Calculated properties

At the r2SCAN with HSE06 band edges level, Co replacing Zr in ordered Hf<sub>0.5</sub>Zr<sub>0.5</sub>O<sub>2</sub> (P-1) (an ordered alloy) (remark: less sure for a partly filled d or f shell; the host's gap may be too narrow; this method missed its lab check) shows a (+/0) defect level above the top of the valence band of 0.88 eV, a (+/0) defect level below the bottom of the conduction band of 4.50 eV, a (0/−) defect level above the top of the valence band of 1.33 eV, a (0/−) defect level below the bottom of the conduction band of 4.05 eV, a (−/2−) defect level above the top of the valence band of 2.40 eV and a (−/2−) defect level below the bottom of the conduction band of 2.98 eV.